Relaxed structures from a DFT study of the reaction OH* + H2S → SH* + H2O (surface group's replacement) on amorphous InGaZnO4 with 6.9 OH per nm²

They can include metastable forms, forms that only their symmetry keeps from distorting, and reference structures, such as a clean host or a free molecule. Many lattices were held, and may come from another functional. Learned potentials proposed many of the starting structures, and made any amorphous part.

A slab (12 Ga, 16 H, 12 In, 55 O, 1 S and 12 Zn atoms), relaxed in r2SCAN+rVV10 with the first 49 atoms held:
108
Lattice="10.829 0 0 0.3179 10.7511 0 0 0 27.5" pbc="T T F"
H 6.159 1.301 6.038
H 9.985 6.903 6
O 6.706 1.677 6.732
H 1.831 8.44 6.737
O 10.09 6.826 6.95
O 8.868 9.608 7.05
H 6.772 5.285 7.134
O 2.513 8.651 7.381
H 3.297 10.146 7.561
Zn 3.717 7.121 7.902
Zn 6.086 3.032 8.03
O 6.423 4.947 7.963
O 2.601 5.678 8.016
In 7.698 0.346 8.124
Zn 0.766 6.134 8.088
Ga 9.493 8.29 8.071
O 3.888 10.652 8.162
O 5.386 7.717 8.442
O 4.489 2.702 9.114
O 0.259 7.92 9.051
O 1.716 3.176 9.243
Zn 1.709 9.127 9.236
Ga 4.83 9.322 9.173
O 7.258 2.042 9.269
In 2.622 1.39 9.402
H 9.552 5.044 9.396
O 10.501 5.272 9.447
O 6.345 10.305 9.376
O 8.415 7.617 9.45
In 3.377 4.463 9.578
In 6.727 6.307 9.645
O 9.246 10.389 9.787
O 0.994 0.127 9.881
O 3.435 8.629 10.243
In 5.629 1.426 10.6
O 8.09 4.944 10.619
O 4.987 5.459 10.582
Ga 10.218 0.599 10.681
O 9.913 2.411 10.734
Zn 8.079 2.971 10.749
In 10.23 7.105 10.838
In 7.68 9.351 10.783
In 0.573 3.853 10.89
O 3.678 0.929 11.12
O 2.184 5.177 11.183
Zn 4.381 7.154 11.381
O 6.287 7.765 11.385
O 6.467 2.804 11.964
Zn 2.419 8.977 11.968
O 0.599 8.481 11.911
O 6.638 0.118 11.982
O 1.555 2.343 12.191
O 10.402 5.512 12.223
O 8.832 8.295 12.233
Zn 5.655 4.582 12.284
Ga 8.664 4.963 12.438
O 10.003 0.329 12.53
Ga 2.916 1.194 12.898
O 3.279 7.329 12.886
Ga 7.192 7.532 13.097
Ga 10.239 9.291 13.078
O 8.898 3.279 13.23
O 7.128 5.67 13.18
In 2.243 5.456 13.266
O 3.051 10.064 13.429
In 10.752 2.157 13.498
In 6.557 1.33 13.602
O 4.219 4.638 13.64
O 4.45 1.67 13.927
O 6.016 8.704 14.05
Zn 4.125 8.457 14.233
O 0.922 4.122 14.539
O 1.603 1.345 14.627
O 8.342 7.776 14.663
Ga 4.681 3.291 14.777
O 1.245 6.725 14.776
O 10.678 9.63 14.832
Zn 1.801 10.204 14.948
Ga 8.428 3.416 15.042
O 7.435 0.16 15.12
O 6.58 3.092 15.064
Ga 7.253 9.182 15.319
H 2.006 6.971 15.353
O 9.746 2.166 15.514
O 9.077 5.043 15.587
Ga 10.953 5.485 15.709
Zn 9.274 0.337 15.79
H 6.57 5.119 16.049
In 1.45 2.723 16.168
Ga 8.459 6.77 16.204
S 3.99 7.233 16.206
O 3.589 3.398 16.301
H 3.539 4.312 16.625
O 6.728 5.875 16.644
H 5.901 6.445 16.62
Zn 10.924 8.642 16.626
O 10.192 6.921 16.849
O 1.835 9.516 16.773
O 7.517 8.417 17.043
H 3.549 8.156 17.079
O 0.97 4.572 17.17
H 1.758 10.36 17.279
O 9.685 10.044 17.449
H 8.162 8.996 17.51
O 1.194 1.352 17.694
H 0.495 4.642 18.004
H 10.127 10.562 18.132
H 1.691 1.596 18.482

A slab (12 Ga, 16 H, 12 In, 55 O, 1 S and 12 Zn atoms), relaxed in r2SCAN+rVV10 with the first 49 atoms held:
108
Lattice="10.829 0 0 0.3179 10.7511 0 0 0 27.5" pbc="T T F"
H 6.159 1.301 6.038
H 9.985 6.903 6
O 6.706 1.677 6.732
H 1.831 8.44 6.737
O 10.09 6.826 6.95
O 8.868 9.608 7.05
H 6.772 5.285 7.134
O 2.513 8.651 7.381
H 3.297 10.146 7.561
Zn 3.717 7.121 7.902
Zn 6.086 3.032 8.03
O 6.423 4.947 7.963
O 2.601 5.678 8.016
In 7.698 0.346 8.124
Zn 0.766 6.134 8.088
Ga 9.493 8.29 8.071
O 3.888 10.652 8.162
O 5.386 7.717 8.442
O 4.489 2.702 9.114
O 0.259 7.92 9.051
O 1.716 3.176 9.243
Zn 1.709 9.127 9.236
Ga 4.83 9.322 9.173
O 7.258 2.042 9.269
In 2.622 1.39 9.402
H 9.552 5.044 9.396
O 10.501 5.272 9.447
O 6.345 10.305 9.376
O 8.415 7.617 9.45
In 3.377 4.463 9.578
In 6.727 6.307 9.645
O 9.246 10.389 9.787
O 0.994 0.127 9.881
O 3.435 8.629 10.243
In 5.629 1.426 10.6
O 8.09 4.944 10.619
O 4.987 5.459 10.582
Ga 10.218 0.599 10.681
O 9.913 2.411 10.734
Zn 8.079 2.971 10.749
In 10.23 7.105 10.838
In 7.68 9.351 10.783
In 0.573 3.853 10.89
O 3.678 0.929 11.12
O 2.184 5.177 11.183
Zn 4.381 7.154 11.381
O 6.287 7.765 11.385
O 6.467 2.804 11.964
Zn 2.419 8.977 11.968
O 6.738 0.177 11.945
O 0.601 8.479 11.916
O 1.55 2.376 12.208
O 10.401 5.508 12.211
Zn 5.669 4.572 12.284
O 8.829 8.281 12.278
Ga 8.657 4.979 12.432
O 10.032 0.339 12.53
Ga 2.907 1.234 12.872
O 3.354 7.381 12.964
Ga 7.188 7.551 13.118
Ga 10.228 9.307 13.064
O 8.895 3.313 13.242
O 7.118 5.681 13.168
In 2.291 5.457 13.264
O 2.997 10.136 13.367
In 10.731 2.186 13.51
In 6.55 1.25 13.641
O 4.23 4.623 13.661
O 4.442 1.644 13.917
O 6.11 8.903 13.85
Zn 4.248 8.752 14.05
O 1.578 1.339 14.638
O 0.908 4.079 14.554
O 1.242 6.618 14.703
Ga 4.694 3.257 14.775
O 8.112 7.703 14.813
O 10.594 9.624 14.832
Zn 1.697 10.24 14.896
Ga 8.404 3.434 15.049
O 6.572 3.037 15.068
H 1.659 7.38 15.163
O 7.334 0.114 15.255
O 9.699 2.149 15.5
Ga 7.061 9.136 15.498
O 9.072 5.03 15.673
Ga 10.977 5.446 15.711
Zn 9.17 0.33 15.829
In 1.408 2.686 16.191
O 1.917 8.786 16.152
O 3.587 3.291 16.302
Ga 8.547 6.783 16.327
H 6.545 5.251 16.432
S 4.939 8.416 16.455
Zn 10.845 8.667 16.638
H 3.541 4.163 16.716
H 2.671 8.744 16.747
O 10.305 6.879 16.869
O 6.841 5.943 17.046
H 6.144 6.644 17.077
O 1.04 4.559 17.184
O 7.871 8.467 17.221
H 4.759 9.37 17.385
O 10.095 10.239 17.502
O 1.091 1.291 17.671
H 8.504 9.046 17.679
H 10.494 0.088 17.806
H 0.557 4.638 18.013
H 1.59 1.465 18.475

A slab (12 Ga, 16 H, 12 In, 55 O, 1 S and 12 Zn atoms), relaxed in r2SCAN+rVV10 with the first 49 atoms held:
108
Lattice="10.829 0 0 0.3179 10.7511 0 0 0 27.5" pbc="T T F"
H 6.159 1.301 6.038
H 9.985 6.903 6
O 6.706 1.677 6.732
H 1.831 8.44 6.737
O 10.09 6.826 6.95
O 8.868 9.608 7.05
H 6.772 5.285 7.134
O 2.513 8.651 7.381
H 3.297 10.146 7.561
Zn 3.717 7.121 7.902
Zn 6.086 3.032 8.03
O 6.423 4.947 7.963
O 2.601 5.678 8.016
In 7.698 0.346 8.124
Zn 0.766 6.134 8.088
Ga 9.493 8.29 8.071
O 3.888 10.652 8.162
O 5.386 7.717 8.442
O 4.489 2.702 9.114
O 0.259 7.92 9.051
O 1.716 3.176 9.243
Zn 1.709 9.127 9.236
Ga 4.83 9.322 9.173
O 7.258 2.042 9.269
In 2.622 1.39 9.402
H 9.552 5.044 9.396
O 10.501 5.272 9.447
O 6.345 10.305 9.376
O 8.415 7.617 9.45
In 3.377 4.463 9.578
In 6.727 6.307 9.645
O 9.246 10.389 9.787
O 0.994 0.127 9.881
O 3.435 8.629 10.243
In 5.629 1.426 10.6
O 8.09 4.944 10.619
O 4.987 5.459 10.582
Ga 10.218 0.599 10.681
O 9.913 2.411 10.734
Zn 8.079 2.971 10.749
In 10.23 7.105 10.838
In 7.68 9.351 10.783
In 0.573 3.853 10.89
O 3.678 0.929 11.12
O 2.184 5.177 11.183
Zn 4.381 7.154 11.381
O 6.287 7.765 11.385
O 6.467 2.804 11.964
Zn 2.419 8.977 11.968
O 0.597 8.472 11.927
O 6.54 0.054 12.011
O 1.538 2.363 12.183
O 10.408 5.496 12.213
O 8.844 8.277 12.201
Zn 5.658 4.575 12.271
Ga 8.689 4.921 12.435
O 9.973 0.324 12.524
Ga 2.913 1.25 12.873
O 3.329 7.388 12.953
Ga 7.252 7.529 13.104
Ga 10.221 9.283 13.094
O 8.891 3.246 13.239
O 7.167 5.645 13.199
In 2.301 5.466 13.273
O 3.005 10.151 13.338
In 10.748 2.145 13.508
In 6.606 1.321 13.592
O 4.26 4.63 13.664
O 4.463 1.672 13.903
Zn 4.159 8.793 14.136
O 5.931 8.2 14.251
O 0.911 4.083 14.546
O 1.636 1.353 14.611
O 8.37 7.95 14.66
Ga 4.723 3.273 14.796
O 1.289 6.607 14.761
O 10.72 9.653 14.817
H 6.695 5.567 14.894
O 7.459 0.049 15.03
O 6.602 2.99 15.032
Zn 1.79 10.256 14.968
Ga 8.428 3.381 15.068
H 1.732 7.341 15.238
O 9.74 2.129 15.52
H 5.975 6.729 15.533
Ga 6.988 9.197 15.473
H 4.472 0.369 15.58
O 9.064 5.025 15.564
Ga 10.964 5.449 15.716
Zn 9.221 0.285 15.788
O 6.531 5.962 15.796
Ga 8.458 6.774 16.078
In 1.413 2.69 16.183
O 1.984 8.752 16.207
O 3.602 3.249 16.301
S 4.856 9.998 16.333
Zn 10.849 8.628 16.578
O 10.182 6.884 16.794
H 3.7 4.023 16.868
H 2.679 8.899 16.859
O 7.487 8.18 17.093
O 0.961 4.53 17.194
O 9.984 10.136 17.474
O 1.081 1.232 17.599
H 8.044 8.696 17.697
H 10.671 10.725 17.843
H 0.461 4.561 18.016
H 1.887 1.02 18.082

A slab (12 Ga, 16 H, 12 In, 55 O, 1 S and 12 Zn atoms), relaxed in r2SCAN+rVV10 with the first 49 atoms held:
108
Lattice="10.829 0 0 0.3179 10.7511 0 0 0 27.5" pbc="T T F"
H 6.159 1.301 6.038
H 9.985 6.903 6
O 6.706 1.677 6.732
H 1.831 8.44 6.737
O 10.09 6.826 6.95
O 8.868 9.608 7.05
H 6.772 5.285 7.134
O 2.513 8.651 7.381
H 3.297 10.146 7.561
Zn 3.717 7.121 7.902
Zn 6.086 3.032 8.03
O 6.423 4.947 7.963
O 2.601 5.678 8.016
In 7.698 0.346 8.124
Zn 0.766 6.134 8.088
Ga 9.493 8.29 8.071
O 3.888 10.652 8.162
O 5.386 7.717 8.442
O 4.489 2.702 9.114
O 0.259 7.92 9.051
O 1.716 3.176 9.243
Zn 1.709 9.127 9.236
Ga 4.83 9.322 9.173
O 7.258 2.042 9.269
In 2.622 1.39 9.402
H 9.552 5.044 9.396
O 10.501 5.272 9.447
O 6.345 10.305 9.376
O 8.415 7.617 9.45
In 3.377 4.463 9.578
In 6.727 6.307 9.645
O 9.246 10.389 9.787
O 0.994 0.127 9.881
O 3.435 8.629 10.243
In 5.629 1.426 10.6
O 8.09 4.944 10.619
O 4.987 5.459 10.582
Ga 10.218 0.599 10.681
O 9.913 2.411 10.734
Zn 8.079 2.971 10.749
In 10.23 7.105 10.838
In 7.68 9.351 10.783
In 0.573 3.853 10.89
O 3.678 0.929 11.12
O 2.184 5.177 11.183
Zn 4.381 7.154 11.381
O 6.287 7.765 11.385
O 6.467 2.804 11.964
Zn 2.419 8.977 11.968
O 6.753 0.187 11.915
O 0.589 8.489 11.897
O 1.554 2.384 12.202
O 10.398 5.513 12.214
Zn 5.682 4.586 12.293
Ga 8.656 4.984 12.437
O 8.808 8.277 12.356
O 10.029 0.351 12.529
Ga 2.896 1.23 12.867
O 3.366 7.39 12.977
Ga 10.23 9.324 13.051
O 8.879 3.295 13.22
O 7.142 5.716 13.194
Ga 7.167 7.585 13.179
In 2.309 5.457 13.266
O 2.951 10.148 13.349
In 10.738 2.2 13.496
In 6.553 1.28 13.589
O 4.234 4.599 13.654
O 6.085 8.946 13.816
O 4.429 1.617 13.93
Zn 4.22 8.784 14.08
O 0.911 4.087 14.535
O 1.568 1.331 14.64
O 1.276 6.621 14.721
Ga 4.685 3.242 14.784
O 10.611 9.605 14.815
Zn 1.712 10.224 14.926
O 6.555 2.986 15.039
Ga 8.368 3.376 15.028
O 7.43 0.152 15.115
O 7.888 7.754 15.079
H 1.695 7.365 15.205
O 9.731 2.167 15.5
Ga 6.917 9.312 15.508
O 9.063 4.972 15.583
Zn 9.23 0.334 15.743
Ga 10.977 5.449 15.686
H 4.329 0.077 15.821
In 1.354 2.673 16.193
O 1.875 8.77 16.215
O 3.557 3.223 16.295
Ga 8.454 6.557 16.329
S 4.732 9.594 16.366
Zn 10.781 8.632 16.596
H 3.589 4.037 16.812
O 10.216 6.868 16.794
H 2.575 8.888 16.867
O 0.985 4.546 17.175
O 7.576 9.271 17.503
O 10.021 10.217 17.463
O 0.993 1.279 17.672
H 6.49 6.256 17.678
H 8.471 9.64 17.727
H 10.401 0.06 17.818
O 7.374 6.609 17.81
H 7.476 8.358 17.875
H 0.484 4.604 17.996
H 1.738 1.165 18.269

A slab (12 Ga, 16 H, 12 In, 55 O, 1 S and 12 Zn atoms), relaxed in r2SCAN+rVV10 with the first 49 atoms held:
108
Lattice="10.829 0 0 0.3179 10.7511 0 0 0 27.5" pbc="T T F"
H 6.159 1.301 6.038
H 9.985 6.903 6
O 6.706 1.677 6.732
H 1.831 8.44 6.737
O 10.09 6.826 6.95
O 8.868 9.608 7.05
H 6.772 5.285 7.134
O 2.513 8.651 7.381
H 3.297 10.146 7.561
Zn 3.717 7.121 7.902
Zn 6.086 3.032 8.03
O 6.423 4.947 7.963
O 2.601 5.678 8.016
In 7.698 0.346 8.124
Zn 0.766 6.134 8.088
Ga 9.493 8.29 8.071
O 3.888 10.652 8.162
O 5.386 7.717 8.442
O 4.489 2.702 9.114
O 0.259 7.92 9.051
O 1.716 3.176 9.243
Zn 1.709 9.127 9.236
Ga 4.83 9.322 9.173
O 7.258 2.042 9.269
In 2.622 1.39 9.402
H 9.552 5.044 9.396
O 10.501 5.272 9.447
O 6.345 10.305 9.376
O 8.415 7.617 9.45
In 3.377 4.463 9.578
In 6.727 6.307 9.645
O 9.246 10.389 9.787
O 0.994 0.127 9.881
O 3.435 8.629 10.243
In 5.629 1.426 10.6
O 8.09 4.944 10.619
O 4.987 5.459 10.582
Ga 10.218 0.599 10.681
O 9.913 2.411 10.734
Zn 8.079 2.971 10.749
In 10.23 7.105 10.838
In 7.68 9.351 10.783
In 0.573 3.853 10.89
O 3.678 0.929 11.12
O 2.184 5.177 11.183
Zn 4.381 7.154 11.381
O 6.287 7.765 11.385
O 6.467 2.804 11.964
Zn 2.419 8.977 11.968
O 0.578 8.508 11.889
O 6.654 0.129 11.954
O 1.553 2.349 12.195
O 10.402 5.529 12.228
Zn 5.673 4.587 12.281
O 8.797 8.297 12.335
Ga 8.663 4.979 12.44
O 10.002 0.351 12.532
Ga 2.909 1.197 12.897
O 3.271 7.333 12.875
Ga 7.156 7.563 13.146
Ga 10.235 9.323 13.067
O 8.9 3.296 13.223
O 7.142 5.702 13.195
In 2.277 5.445 13.265
O 3.02 10.071 13.43
In 10.752 2.181 13.507
In 6.532 1.321 13.578
O 4.239 4.634 13.629
O 4.43 1.677 13.924
O 5.961 8.803 13.965
Zn 4.084 8.462 14.239
O 0.942 4.111 14.534
O 1.592 1.342 14.635
Ga 4.711 3.301 14.778
O 1.332 6.701 14.806
O 10.671 9.611 14.825
O 8.125 7.791 14.929
O 7.453 0.153 15.038
O 6.576 3.006 15.034
Ga 8.39 3.379 15.032
Zn 1.797 10.205 14.967
Ga 7.07 9.266 15.344
H 2.101 6.938 15.382
O 9.731 2.15 15.503
O 9.102 4.978 15.577
Zn 9.265 0.323 15.726
Ga 0.182 5.465 15.705
In 1.494 2.712 16.175
S 4.082 7.339 16.246
O 3.614 3.398 16.299
Ga 8.493 6.585 16.263
H 3.584 4.303 16.646
Zn 10.88 8.627 16.596
O 10.234 6.885 16.811
O 1.76 9.535 16.796
H 3.427 8.232 17.016
O 1.002 4.55 17.176
H 6.306 6.488 17.212
O 7.026 9.245 17.274
H 1.698 10.384 17.301
O 9.527 9.991 17.396
H 7.952 9.592 17.51
O 7.192 6.693 17.554
H 7.014 8.258 17.555
O 1.205 1.351 17.703
H 0.51 4.607 18.002
H 9.911 10.481 18.133
H 1.7 1.581 18.495

A slab (12 Ga, 16 H, 12 In, 55 O, 1 S and 12 Zn atoms), relaxed in r2SCAN+rVV10 with the first 49 atoms held:
108
Lattice="10.829 0 0 0.3179 10.7511 0 0 0 27.5" pbc="T T F"
H 6.159 1.301 6.038
H 9.985 6.903 6
O 6.706 1.677 6.732
H 1.831 8.44 6.737
O 10.09 6.826 6.95
O 8.868 9.608 7.05
H 6.772 5.285 7.134
O 2.513 8.651 7.381
H 3.297 10.146 7.561
Zn 3.717 7.121 7.902
Zn 6.086 3.032 8.03
O 6.423 4.947 7.963
O 2.601 5.678 8.016
In 7.698 0.346 8.124
Zn 0.766 6.134 8.088
Ga 9.493 8.29 8.071
O 3.888 10.652 8.162
O 5.386 7.717 8.442
O 4.489 2.702 9.114
O 0.259 7.92 9.051
O 1.716 3.176 9.243
Zn 1.709 9.127 9.236
Ga 4.83 9.322 9.173
O 7.258 2.042 9.269
In 2.622 1.39 9.402
H 9.552 5.044 9.396
O 10.501 5.272 9.447
O 6.345 10.305 9.376
O 8.415 7.617 9.45
In 3.377 4.463 9.578
In 6.727 6.307 9.645
O 9.246 10.389 9.787
O 0.994 0.127 9.881
O 3.435 8.629 10.243
In 5.629 1.426 10.6
O 8.09 4.944 10.619
O 4.987 5.459 10.582
Ga 10.218 0.599 10.681
O 9.913 2.411 10.734
Zn 8.079 2.971 10.749
In 10.23 7.105 10.838
In 7.68 9.351 10.783
In 0.573 3.853 10.89
O 3.678 0.929 11.12
O 2.184 5.177 11.183
Zn 4.381 7.154 11.381
O 6.287 7.765 11.385
O 6.467 2.804 11.964
Zn 2.419 8.977 11.968
O 6.764 0.19 11.918
O 0.585 8.495 11.898
O 1.54 2.375 12.205
O 10.411 5.543 12.232
Zn 5.696 4.583 12.284
Ga 8.662 5.008 12.432
O 8.8 8.285 12.362
O 10.02 0.345 12.529
Ga 2.888 1.222 12.876
O 3.292 7.351 12.902
Ga 10.231 9.319 13.057
O 8.908 3.337 13.215
O 7.144 5.729 13.191
Ga 7.154 7.603 13.183
In 2.302 5.44 13.269
O 2.966 10.115 13.399
In 10.72 2.183 13.503
In 6.49 1.218 13.622
O 4.25 4.635 13.646
O 6.025 8.959 13.813
O 4.405 1.658 13.915
Zn 4.161 8.623 14.086
O 0.927 4.136 14.545
O 1.564 1.362 14.632
Ga 4.715 3.276 14.764
O 10.625 9.601 14.822
O 1.487 6.66 14.906
Zn 1.73 10.232 14.934
O 6.567 2.977 15.016
Ga 8.372 3.389 15.014
O 7.885 7.743 15.067
O 7.249 0.08 15.208
O 9.659 2.094 15.454
H 2.175 7.025 15.482
O 9.105 4.957 15.635
Ga 6.774 9.19 15.554
Zn 9.105 0.273 15.694
Ga 0.199 5.47 15.73
In 1.464 2.703 16.177
O 3.608 3.314 16.291
Ga 8.492 6.57 16.323
S 4.635 8.116 16.307
Zn 10.893 8.675 16.624
H 3.639 4.157 16.761
O 10.265 6.919 16.75
O 1.822 9.524 16.751
H 3.863 9.009 16.961
O 1.002 4.533 17.211
H 1.745 10.366 17.264
O 9.721 10.113 17.443
O 7.271 9.264 17.516
H 6.498 6.402 17.602
O 1.152 1.33 17.701
H 8.193 9.644 17.654
O 7.416 6.615 17.808
H 7.285 8.319 17.841
H 0.471 4.548 18.014
H 10.228 10.708 18.011
H 1.616 1.572 18.51

A slab (12 Ga, 16 H, 12 In, 55 O, 1 S and 12 Zn atoms), relaxed in r2SCAN+rVV10 with the first 49 atoms held:
108
Lattice="10.829 0 0 0.3179 10.7511 0 0 0 27.5" pbc="T T F"
H 6.159 1.301 6.038
H 9.985 6.903 6
O 6.706 1.677 6.732
H 1.831 8.44 6.737
O 10.09 6.826 6.95
O 8.868 9.608 7.05
H 6.772 5.285 7.134
O 2.513 8.651 7.381
H 3.297 10.146 7.561
Zn 3.717 7.121 7.902
Zn 6.086 3.032 8.03
O 6.423 4.947 7.963
O 2.601 5.678 8.016
In 7.698 0.346 8.124
Zn 0.766 6.134 8.088
Ga 9.493 8.29 8.071
O 3.888 10.652 8.162
O 5.386 7.717 8.442
O 4.489 2.702 9.114
O 0.259 7.92 9.051
O 1.716 3.176 9.243
Zn 1.709 9.127 9.236
Ga 4.83 9.322 9.173
O 7.258 2.042 9.269
In 2.622 1.39 9.402
H 9.552 5.044 9.396
O 10.501 5.272 9.447
O 6.345 10.305 9.376
O 8.415 7.617 9.45
In 3.377 4.463 9.578
In 6.727 6.307 9.645
O 9.246 10.389 9.787
O 0.994 0.127 9.881
O 3.435 8.629 10.243
In 5.629 1.426 10.6
O 8.09 4.944 10.619
O 4.987 5.459 10.582
Ga 10.218 0.599 10.681
O 9.913 2.411 10.734
Zn 8.079 2.971 10.749
In 10.23 7.105 10.838
In 7.68 9.351 10.783
In 0.573 3.853 10.89
O 3.678 0.929 11.12
O 2.184 5.177 11.183
Zn 4.381 7.154 11.381
O 6.287 7.765 11.385
O 6.467 2.804 11.964
Zn 2.419 8.977 11.968
O 0.568 8.51 11.875
O 6.572 0.067 11.976
O 1.54 2.364 12.128
O 10.4 5.533 12.22
Zn 5.66 4.577 12.307
Ga 8.67 4.977 12.442
O 8.772 8.318 12.43
O 9.955 0.353 12.527
Ga 2.894 1.191 12.87
O 3.301 7.314 12.907
Ga 7.127 7.552 13.11
Ga 10.276 9.34 13.082
O 8.901 3.295 13.216
O 7.17 5.713 13.229
In 2.29 5.427 13.283
O 3.043 10.102 13.336
In 10.756 2.181 13.463
In 6.542 1.273 13.59
O 4.247 4.599 13.677
O 4.451 1.632 13.887
O 5.998 8.489 14.242
Zn 4.096 8.612 14.151
O 1.642 1.34 14.471
O 0.958 4.064 14.545
Ga 4.7 3.222 14.79
O 1.275 6.607 14.801
O 10.824 9.636 14.823
O 7.475 0.05 15.017
O 6.583 2.936 15.04
Ga 8.388 3.339 15.023
H 1.83 7.299 15.232
Zn 1.896 10.302 15.199
O 8.414 7.876 15.326
O 9.751 2.118 15.47
O 9.093 4.91 15.619
Ga 7.117 9.186 15.553
O 2.862 8.659 15.706
Zn 9.255 0.315 15.751
Ga 0.203 5.35 15.764
In 1.505 2.558 16.123
Zn 10.322 8.409 16.205
O 3.608 3.144 16.309
Ga 8.491 6.42 16.489
H 3.214 8.534 16.595
H 3.666 4 16.792
O 1.383 0.657 17.03
O 10.31 6.69 16.959
O 0.927 4.269 17.22
O 6.547 9.107 17.287
O 9.89 9.993 17.351
S 3.994 6.065 17.466
H 5.373 6.055 17.469
H 0.622 0.416 17.576
H 6.067 9.881 17.593
O 7.116 6.372 17.659
H 6.865 7.304 17.812
H 9.136 9.866 17.938
H 0.397 4.288 18.023
H 3.917 5.737 18.764

A slab (12 Ga, 16 H, 12 In, 55 O, 1 S and 12 Zn atoms), relaxed in r2SCAN+rVV10 with the first 49 atoms held:
108
Lattice="10.829 0 0 0.3179 10.7511 0 0 0 27.5" pbc="T T F"
H 6.159 1.301 6.038
H 9.985 6.903 6
O 6.706 1.677 6.732
H 1.831 8.44 6.737
O 10.09 6.826 6.95
O 8.868 9.608 7.05
H 6.772 5.285 7.134
O 2.513 8.651 7.381
H 3.297 10.146 7.561
Zn 3.717 7.121 7.902
Zn 6.086 3.032 8.03
O 6.423 4.947 7.963
O 2.601 5.678 8.016
In 7.698 0.346 8.124
Zn 0.766 6.134 8.088
Ga 9.493 8.29 8.071
O 3.888 10.652 8.162
O 5.386 7.717 8.442
O 4.489 2.702 9.114
O 0.259 7.92 9.051
O 1.716 3.176 9.243
Zn 1.709 9.127 9.236
Ga 4.83 9.322 9.173
O 7.258 2.042 9.269
In 2.622 1.39 9.402
H 9.552 5.044 9.396
O 10.501 5.272 9.447
O 6.345 10.305 9.376
O 8.415 7.617 9.45
In 3.377 4.463 9.578
In 6.727 6.307 9.645
O 9.246 10.389 9.787
O 0.994 0.127 9.881
O 3.435 8.629 10.243
In 5.629 1.426 10.6
O 8.09 4.944 10.619
O 4.987 5.459 10.582
Ga 10.218 0.599 10.681
O 9.913 2.411 10.734
Zn 8.079 2.971 10.749
In 10.23 7.105 10.838
In 7.68 9.351 10.783
In 0.573 3.853 10.89
O 3.678 0.929 11.12
O 2.184 5.177 11.183
Zn 4.381 7.154 11.381
O 6.287 7.765 11.385
O 6.467 2.804 11.964
Zn 2.419 8.977 11.968
O 0.557 8.513 11.886
O 6.575 0.067 11.977
O 1.542 2.366 12.126
O 10.406 5.54 12.217
Zn 5.668 4.57 12.299
Ga 8.677 4.987 12.44
O 9.963 0.348 12.533
O 8.755 8.31 12.482
Ga 2.895 1.194 12.87
O 3.314 7.322 12.913
Ga 7.088 7.546 13.085
Ga 10.272 9.34 13.106
O 8.914 3.307 13.202
O 7.177 5.714 13.234
In 2.308 5.427 13.28
O 3.045 10.109 13.322
In 10.763 2.184 13.469
In 6.546 1.25 13.612
O 4.278 4.625 13.691
O 4.457 1.651 13.879
Zn 4.092 8.642 14.166
O 5.997 8.427 14.256
O 1.643 1.335 14.467
O 0.987 4.059 14.541
Ga 4.731 3.229 14.789
O 1.319 6.603 14.806
O 10.771 9.604 14.865
O 6.61 2.943 15.035
Ga 8.412 3.373 15.009
O 7.757 10.73 15.026
Zn 1.856 10.304 15.207
H 1.835 7.314 15.252
O 9.728 2.111 15.453
O 9.14 4.957 15.577
Zn 9.199 0.312 15.746
H 4.733 6.219 15.724
O 2.849 8.691 15.714
Ga 6.942 9.206 15.672
Ga 0.246 5.359 15.759
O 8.288 7.943 15.824
In 1.559 2.551 16.125
O 3.645 3.164 16.312
Zn 10.258 8.46 16.349
H 3.305 8.757 16.563
Ga 8.574 6.349 16.676
H 3.705 4.024 16.778
O 1.382 0.666 17.029
S 4.395 6.199 17.029
O 10.398 6.685 17.006
O 5.84 9.495 17.075
O 0.982 4.272 17.19
H 5.691 5.957 17.436
O 9.967 10.116 17.413
H 0.586 0.443 17.536
H 5.608 8.655 17.489
O 7.362 5.861 17.938
H 0.618 4.385 18.072
H 9.278 10.053 18.083
H 7.536 4.986 18.299
